First-principles data

Formula; Space group; Case; Theory; Remark; Result
Ge3Br2I4; P-3m1; +2% biaxial strain in the (0001) plane, other dimensions held; rev-vdW-DF2; -; "E(ε) − E(0) 4.080 meV atom⁻¹; mean biaxial stress (tension positive) 0.966 GPa"
WTiO4; Cmmm; (010) in-plane biaxial strain of +2%; CHGNet 0.3.0 (machine-learned potential); doubtful: it relaxed to a cell whose proportions differ from the given one's by over 8%; "E(ε) − E(0) 8.127 meV atom⁻¹; mean biaxial stress (tension positive) 5.260 GPa"
PbZrO3; Amm2; (100) in-plane biaxial strain of +3%; RPBE; -; "E(ε) − E(0) 10.24 meV atom⁻¹; mean biaxial stress (tension positive) 3.409 GPa"
BaFCl; P4/nmm; (001) in-plane biaxial strain of +1.5%; MACE-MPA-0+D3(BJ) (machine-learned potential); -; "E(ε) − E(0) 1.870 meV atom⁻¹; mean biaxial stress (tension positive) 0.820 GPa"
MgInAlO4; R3m; -1% [1-100] uniaxial strain; DFT-PBEsol; -; "E(ε) − E(0) 0.593 meV atom⁻¹; applied uniaxial stress (σ > 0 for tension) -1.681 GPa"
layered Li2MnO3; C2/m; +3% biaxial strain in the (001) plane; MACE-MPA-0 (machine-learned potential); -; "E(ε) − E(0) 15.76 meV atom⁻¹; mean biaxial stress (tension positive) 9.116 GPa"
ordered GaAs0.25P0.25Sb0.5; P-4m2; applied [110]–[001] shear of +1.12%; MACE-MPA-0+D3(BJ) (machine-learned potential); -; "E(ε) − E(0) 0.443 meV atom⁻¹; shear stress τ 0.508 GPa"
CdAs2O6; P-31m; +1.5% biaxial strain in the (0001) plane; DFT (LDA); -; "E(ε) − E(0) 5.932 meV atom⁻¹; mean biaxial stress (tension positive) 5.739 GPa"